Simulation summary

With r²SCAN, we obtain for tetragonal As1 Ca1 Cu1 (I4$_1$md) a cell length a of 4.115 Å, a c of 14.32 Å, a theoretical density of 4.893 g cm⁻³ and a mean NN distance of 2.633 Å.
With r²SCAN, we obtain for trigonal Al1 As2 Bi1 Ga2 (P3m1) a theoretical density of 5.651 g cm⁻³, a mean NN distance of 2.519 Å, a cell length a of 4.156 Å, a c of 20.64 Å and an average distance from the Bi site to its 4 nearest neighbors of 2.665 Å.